| crystal | symmetry | system | theory | remark | result |
|---|---|---|---|---|---|
| 3R-molybdenum(IV) selenide | - | sheet, N = 4 layers | GGA-PBE | doubtful | electron affinity 3.93 eV |
| ordered Ba0.25Sr0.75Si2 | R32 | - | PET-MAD-S 1.6 (machine-learned potential) | - | formation energy -0.42 eV/atom |
| CoIr | P4/nmm | Mn substituting for Ir (next to 4 Co and 8 Ir), 12.5% Mn | GGA-PBE | - | lattice constant a 2.685 Å; lattice constant c 14.09 Å; mean distance from the doped site to its 12 nearest neighbours 2.664 Å; change in volume per atom -1.055 % |
| Co2Ir7Ag2Cu | Pm | - | r²SCAN | doubtful: it includes the strain energy of another functional's geometry | formation energy 0.18 eV/atom |
| ordered In0.5Ga0.5AlSe3 | P1 | neutral selenium monovacancy (V_Se) (site 2 of 6), 30-atom cell, μi = μi(pure element) | GGA-PBEsol | doubtful | formation energy 1.36 eV |
| ScZnAlO4 | R3m | - | r²SCAN | - | computed band gap 3.83 eV |
| ordered In0.5Ga0.5Se0.5Te0.5 | R3m | - | PBE+D3(BJ) | - | volume 29.5 Å³/atom |
| BaCuGaP2 | I-4m2 | neutral Ga vacancy, 25-atom cell | GGA-PBE | doubtful | density of states within about 0.4 eV of the Fermi level 0.354 states/eV per atom |
| InP | - | (110) film, about 10 Å thick, with Sb for the outermost P | AM05 | - | electron affinity 3.86 eV |
| NbW | Cmme | - | GGA-PBE | - | density of states within about 0.2 eV of the Fermi level 0.649 states/eV per atom |
| GeSb2SeTe3 | R3m | sheet, 1L | LAK | doubtful | electron affinity 4.45 eV |
| ordered Cd0.25Mg0.5Zn0.25O | Pm | neutral cadmium self-interstitial (Cd_i), cell size N_atoms = 32 | r²SCAN | - | largest shift of a host atom 1.715 Å |
| graphite (C) | P63/mmc | neutral C vacancy (site 1 of 2), 36-atom cell, from the pure elements | LCBOP (force field) | doubtful: it includes the strain energy of another functional's geometry | formation energy 7.94 eV |
| ordered Ta0.5Nb0.5C(11-20) surface | P-6m2 | 6.1 Å thick | GGA-PBE | - | mean distance to the nearest neighbour 2.112 Å; distance between the film's outermost nuclei 4.450 Å; shortest distance between two atoms 2.033 Å |
| t-zirconium oxide | - | yttrium incorporated on the zirconium sublattice (Y_Zr), 1 out of 8 | revTPSS | doubtful: it includes the strain energy of another functional's geometry | substitution energy 2.16 eV |
| CSi3 | R-3m | nitrogen incorporated on the carbon sublattice (N_C), 1 out of 8 | r²SCAN | doubtful | density of states within about 0.4 eV of the Fermi level 0.177 states/eV per atom |
| Bi3SbTe6 | Cm | sheet, 1L | HSE06 | - | computed smallest direct gap 1.547 eV |
| WTiO4 | Cmmm | - | GGA-PBE | doubtful: it includes the strain energy of another functional's geometry | formation energy -2.39 eV/atom |
| Sn9Pb3O16 | C222 | - | MACE-MPA-0 (machine-learned potential) | - | transverse speed of sound in a polycrystal 1.544 km/s; elastic Debye temperature 195.9 K |
| Co2Sb(100) surface | P4/nmm | 5.6 Å thick | GGA-PBEsol | - | density of states within about 0.2 eV of the Fermi level 1.265 states/eV per atom; spin polarisation near the Fermi level -52.45 %; largest spin moment on one atom 1.391 μB |
| W5Mo2(001) surface | C2/m | 15.8 Å thick | EAM (force field) | - | surface energy 2.71 J/m2 |
| ordered AlP0.2As0.6Sb0.2 | Imm2 | - | HSEsol | - | computed band gap 1.73 eV |
| In2AlSb3(100) surface | I-4m2 | 6.8 Å thick | rSCAN | - | electron affinity 4.60 eV |
| In2Al4Ga2As5N3 | Pm | - | GGA-PBEsol | - | formation energy -0.30 eV/atom |